Calculated properties

rev-vdW-DF2 gives the band of the symmetric Si-C stretch of CH3 bonded to Si (mixed with the symmetric Si-O stretch of O bonded to two Si; motion of the slab's own bonds; one mode per cell) at the reacting site after the step O-H* + SiMe3Cl → O-SiMe2Cl* + CH4 on alpha-cristobalite SiO2 (101) surface carrying 4.9 × 10¹⁴ single silanols/cm² (1.6 nm² cell) (remark: not checked against measurements; the product may have lower forms; less sure, as it couples to atoms that were held) an infrared intensity per cell for polarization perpendicular to the surface of 2.0 km/mol.